Simulation summary

crystal & case & theory & remark & quadrupole coupling C_Q of ¹⁷O [MHz] & field-gradient asymmetry η \\
\hline
InGaZnO4 quenched into the amorphous state at 3 K ps⁻¹ & O atom (bonded to 2 In and 1 Ga; 2.93 Å from the defect) at interstitial H (charge -1; as H on metal; nearest metals Ga at 1.7 Å, Zn at 1.9 Å, Ga at 2.4 Å, Ga at 2.6 Å and Ga at 3.2 Å) & DFT (r2SCAN) & such values missed their lab check; a learned potential made the glass; usually not the lowest form at this charge & 4.93 & 0.56 \\